First-principles data

compound, case, theory, remark, result
bare Ru(0001), "S atom (bonded to H and C, and to 2 Ru of the surface) of intact adsorbed MeSH, coverage 0.99 per nm²", PBEsol ΔSCF on r²SCAN+rVV10 geometries, "not checked against measurements; at best metastable, as a reacted form is lower", "core-level S 2p3/2 binding-energy shift (relative to S bonded to H and C in gaseous MeSH, after adding the adsorbate-free surface's work function) -0.21 eV"
"dried amorphous SiO2, with strained, exposed Si and 1.4 free OH per nm²", "S atom (bonded to H and C, and to Si of the surface) of intact adsorbed MeSH, coverage 0.69 per nm²", r²SCAN ΔSCF on r²SCAN+rVV10 geometries, "not checked against measurements; one small patch, and a learned potential made the glass; the surface is metastable, as it has a lower form", core-level S 2p3/2 binding-energy shift (relative to S bonded to H and C in gaseous MeSH) 1.73 eV; initial-state part of the S 2p3/2 shift (relative to S bonded to H and C in gaseous MeSH) 2.87 eV; final-state (screening) part of the S 2p3/2 shift (relative to S bonded to H and C in gaseous MeSH) -1.14 eV
"bare CoSi2(111), ending in a Si-Co-Si trilayer", "S atom (in OS; bonded to O, and to Co and Si of the surface) of reacted SOCl2 (split into OS (on Co and Si) and 2 × Cl (on Co and Si)), coverage 0.91 per nm²", r²SCAN ΔSCF on r²SCAN+rVV10 geometries, not checked against measurements; other products may be lower, "core-level S 2p3/2 binding-energy shift (relative to S bonded to O and 2 Cl in gaseous SOCl2, after adding the adsorbate-free surface's work function) -6.11 eV; initial-state part of the S 2p3/2 shift (relative to S bonded to O and 2 Cl in gaseous SOCl2, after adding the adsorbate-free surface's work function) -2.34 eV; final-state (screening) part of the S 2p3/2 shift (relative to S bonded to O and 2 Cl in gaseous SOCl2, after adding the adsorbate-free surface's work function) -3.77 eV"
bare Ir(111) slab, "S atom (bonded to 4 F, and to Ir of the surface) of intact adsorbed SF4, coverage 0.98 × 10¹⁴ cm⁻²", RPBE ΔSCF on r²SCAN+rVV10 geometries, "not checked against measurements; at best metastable, as a reacted form is lower", "core-level S 2p3/2 binding-energy shift (relative to S bonded to 4 F in gaseous SF4, after adding the adsorbate-free surface's work function) -3.50 eV"
amorphous HfO2 with 6.7 OH groups/nm², "S atom (in ClOS; bonded to O and Cl, and to O of the surface; accepting an H bond from O) of reacted SOCl2 (split into ClO2S (with O from the slab, on Hf) and Cl (on Hf)), coverage 0.84 × 10¹⁴ cm⁻²", r²SCAN ΔSCF on r²SCAN+rVV10 geometries, "not checked against measurements; one small patch, and a learned potential made the glass; other products may be lower; less sure, as electrons probably drifted into a level that the hole pulls down", core-level S 2p3/2 binding-energy shift (relative to S bonded to O and 2 Cl in gaseous SOCl2) -2.94 eV; final-state (screening) part of the S 2p3/2 shift (relative to S bonded to O and 2 Cl in gaseous SOCl2) -1.41 eV
bare Mo(110) slab, "S atom (bonded to 2 C, and to Mo of the surface) of intact adsorbed thiophene, coverage 0.89 × 10¹⁴ cm⁻²", PBEsol ΔSCF on r²SCAN+rVV10 geometries, "not checked against measurements; at best metastable, as a reacted form is lower", "core-level S 2p3/2 binding-energy shift (relative to S bonded to 2 C in gaseous thiophene, after adding the adsorbate-free surface's work function) -1.90 eV"
bare Cu(111), "S atom (bonded to H, and to 3 Cu of the surface) of intact adsorbed SH, coverage 1.14 per nm²", r²SCAN ΔSCF on r²SCAN+rVV10 geometries, not checked against measurements, "core-level S 2p3/2 binding-energy shift (relative to S bonded to 2 H in gaseous H2S, after adding the adsorbate-free surface's work function) -3.38 eV; initial-state part of the S 2p3/2 shift (relative to S bonded to 2 H in gaseous H2S, after adding the adsorbate-free surface's work function) 0.77 eV; final-state (screening) part of the S 2p3/2 shift (relative to S bonded to 2 H in gaseous H2S, after adding the adsorbate-free surface's work function) -4.15 eV"
bare RuAl(110), "S atom (bonded to H and C, and to 2 Ru of the surface) of intact adsorbed MeSH, coverage 1.00 per nm²", RPBE ΔSCF on r²SCAN+rVV10 geometries, "not checked against measurements; at best metastable, as a reacted form is lower", "core-level S 2p3/2 binding-energy shift (relative to S bonded to H and C in gaseous MeSH, after adding the adsorbate-free surface's work function) -0.68 eV"